formula & symmetry & system & theory & remark & result \\
\hline
GaN & - & P-P pair (PN–PN) & r2SCAN meta-GGA & - & E_b (P_N^{+} + P_N^{+} -> (P_N-P_N)^{2+}, energy cost of separating the pair) 0.72 eV; E_b (P_N^{0} + P_N^{0} -> (P_N-P_N)^{0}, energy cost of separating the pair) -0.02 eV \\
K6Co2O5(111) slab & P42/mnm & K2O termination above K, from the bulk band edges & HSE06 hybrid DFT & - & VBM depth below vacuum 2.42 eV \\
Cd4Te3Se & P-43m & Li on Cd's site & HSE06 hybrid DFT & - & (0/-) level relative to the valence band maximum 0.08 eV; (0/-) level's depth below the conduction band minimum 1.36 eV \\
(BixSb1−x)2S3 (x = 0.75) & Pnma & random-alloy phase & HSE06 hybrid DFT & - & E_g to the CB edge at the BZ-boundary k-point (0, 0, 0.5) 2.05 eV; E_c(k ≈ (0, 0.26, 0)) − E_VBM 2.08 eV \\
monoclinic HfO2 & - & Nb-C pair (NbHf–CO) & HSE06 hybrid DFT & C_O–Nb_Hf(+7) may not be converged; the host may rearrange around C_O(+6); C_O(+6) may not be converged & E_b (Fermi level at the host's own trapped hole's level, energy cost of separating the pair) -1.07 eV \\
InGaZnO4 & P2/m & vacancy-Sn pair (VZn–SnIn), an ordered alloy & r2SCAN meta-GGA & Sn_In–v_Zn can rearrange into a lower defect & E_b (Sn_In^{+} + V_Zn^{2-} -> (Sn_In-V_Zn)^{-}, energy cost of separating the pair) 0.71 eV \\
Sr3Te2S(10-11) slab & P-3m1 & half a layer of Sr termination above Te, Sr and S, from the bulk band edges & HSE06 hybrid DFT & - & electron affinity 2.00 eV \\
Cd4BeSe5 & I-4 & Li substitutional on Cd (LiCd), in the growth that favours it most & r2SCAN+rVV10 with HSE06 band edges & - & midgap formation energy 0.20 eV \\